With r2SCAN+rVV10, we obtain for 1L GeS supported on ZrSiTe an unrelaxed work of separation W_sep of 0.301 J m-2, a vertical distance between the monolayer and the surface of 3.356 angstrom, a contact work function of 4.909 eV and a shift of the vacuum level caused by the 2D overlayer of -0.002 eV.
Calculations on P21/c MoO2(10-1) on top of Cmcm SnSe(010) with r2SCAN+rVV10 (remark: this method failed a lab check: work of separation) yield a work of separation (WoS) of 0.28 J m-2.
With r2SCAN with HSE06 band edges, we obtain for the interface between LaTe and InP(110) (remark: this method failed its lab check) an n-SBH of 0.13 eV and a p-SBH of 1.20 eV.
Calculations on Ge(001)/NiGe(212) heterointerface with In atoms occupying Ge sites (1.55×10¹⁴ per cm²) with HSE06 (remark: a coarse k-mesh; an idealized interface; the same calculation in r2SCAN failed its lab check) yield an electron barrier change due to interface doping, ΦBn(doped) − ΦBn(clean) of 0.04 eV.
Calculations on the interface between TiPt8 and ZnO(000-1) with r2SCAN with HSE06 band edges (remark: this method failed its lab check) yield an n-SBH of 0.62 eV and a p-SBH of 1.88 eV.
Calculations on I4/mmm Y2BiO2(101) on top of C2/c Ta2O5(100) with r2SCAN+rVV10 (remark: this method failed a lab check: work of separation) yield a work of separation (WoS) of 1.66 J m-2.
Calculations on Pm-3m ZrRu(110) on top of Fm-3m CsF(100) with r2SCAN+rVV10 yield a shortest distance across the interface of 2.15 angstrom and an interfacial dipole shift of 3.94 eV.
Calculations on a film of P6/mmm TiB2(10-11) on C2/c VS4(11-1) with r2SCAN+rVV10 with HSE06 band edges (remark: this method failed a lab check: a barrier's change between two metals on one substrate) yield an n-SBH of 1.04 eV and a p-SBH of 0.51 eV.
Calculations on the crystalline Mo3WN4–a-ZrO2 interface, interfacial oxygen 7 nm⁻² with r2SCAN (remark: a learned potential made the glass; this method failed its lab check) yield an effective work function of the metal on the dielectric of 5.214 eV.
Calculations on the interface between ErS and GaN(000-1) with r2SCAN with HSE06 band edges (remark: this method failed its lab check; 4f levels left out) yield an n-SBH of 0.02 eV and a p-SBH of 3.13 eV.
Calculations on Bi(0001) on top of TiO2-terminated BaTiO3(001) with r2SCAN+rVV10 (remark: this method failed a lab check: a work of adhesion's change between two substrates) yield an interfacial cleavage energy of 0.46 J m-2, a work of adhesion (lesser of the work of separation and twice the metal surface energy) of 0.46 J m-2 and a θc of 61 degrees.
With HSE06 with spin–orbit coupling, we obtain for the junction between AlN and InxAl1−xN (x = 0.125) on a (0001) AlN substrate a conduction band step from AlN to In0.125Al0.875N of -0.892 eV, a computed Eg(AlN) of 5.636 eV and a computed Eg(In0.125Al0.875N) of 4.462 eV.